DFT results

r2SCAN+rVV10 gives the reaction InMe3 → InMe2* + Me* (dissociative adsorption) on bare Si(100), with buckled dimers (p(2×2)) (slab area 1.18 nm² per cell) (remark: its k-points omit Γ, so the gap may be too wide) a highest occupied level of the slab relative to the vacuum level before the reaction of -5.35 eV and a slab LUMO energy relative to vacuum before the reaction step of -4.90 eV.
r2SCAN+rVV10 predicts that the etch step (*O)SiF3 + PF3(g) → *OPF2 + SiF4(g) (PF3 breaking the last Si-O back bond; once the site has reacted with 2 HF) on amorphous SiO2 with 4.1 OH per nm² (at the Si that starts bonded to F at 1.56, F at 1.57, F at 1.57 and O at 1.60 Å, whose 1.60 Å bond breaks, 1.45 nm² cell) (remark: one patch of a glass that a learned potential made; one site of one small amorphous model; the surface is metastable, as it has a lower form) has a highest occupied level of the slab relative to the vacuum level before reaction of -8.19 eV, a lowest unoccupied level of the slab relative to the vacuum level before reaction of -1.76 eV and a difference in outward supercell dipole between the transition state and the starting surface (TS minus surface) of -0.31 e Å.
r2SCAN+rVV10 gives an inhibitor layer of methanesulfonic acid (bound by MeSO3H + OH* → CH3SO3* + H2O) on a-HfO2 with a surface OH coverage of 6.7 per nm² (grafting density 0.8 molecules/nm², 1.19 nm² simulation cell) (remark: one patch of a glass that a learned potential made) a highest occupied state of the slab referenced to the vacuum level of -5.42 eV and an E_CBM − E_vac of the slab of -1.14 eV.